Simulation summary

Al$_{2}$B$_{3}$N$_{5}$ (#119), at 10 GPa
functional: DFT-r2SCAN
volume per atom: 7.3 Å³ per atom

InGaAl2Sb4 (Cm)
functional: PET-OMat-S (machine-learned potential)
volume per atom: 31.7 Å³ per atom

Al2CO (R-3m), at 12 GPa
functional: WC
volume per atom: 9.5 Å³ per atom

MgHg$_{3}$SeTe$_{2}$S (#6)
functional: DFT-r2SCAN
volume per atom: 30.9 Å³ per atom